First-principles data

r2SCAN + Landauer transport predicts that Ag at the Σ9 (114)[1-10] symmetric tilt grain boundary in bcc Mo (substituting for Mo, 2.37 solute atoms per nm²) (remark: this method missed its lab check on pure metals' clean boundaries; may not be converged) has a RA_doped − RA_clean of 0.046 fΩ m², a specific resistance (resistance × area) of 0.937 fΩ m², a mean electron reflection probability of 53.5 % and a ballistic Landauer conductance per unit area of 0.5709 ×10¹⁵ S/m². r2SCAN + Landauer transport predicts that O at the symmetric Σ7 (21-30)[0001] tilt GB in hexagonal close-packed Ru (interstitial site, solute coverage 3.28 atoms/nm²) (remark: this method missed its lab check on pure metals' clean boundaries) has a RA_doped − RA_clean of 0.163 fΩ m², a specific resistance (resistance × area) of 0.740 fΩ m², a mean electron reflection probability of 52.0 % and a ballistic Landauer conductance per unit area of 0.7030 ×10¹⁵ S/m². PBEsol + Landauer transport predicts that interstitial C at the Σ27 35.4° asymmetric GB (1 -4 1)/(-11 -4 5) in fcc Cu (site ranked 47 of 65 by stability with a machine-learned interatomic potential (1 = most stable), 1.23 solute atoms/nm²) (remark: the same calculation in r2SCAN missed its lab check on pure metals' clean boundaries) has a RA_doped − RA_clean of 0.105 fΩ m², a specific resistance (resistance × area) of 0.273 fΩ m², a mean electron reflection probability of 23.6 % and a ballistic Landauer conductance per unit area of 0.8655 ×10¹⁵ S/m².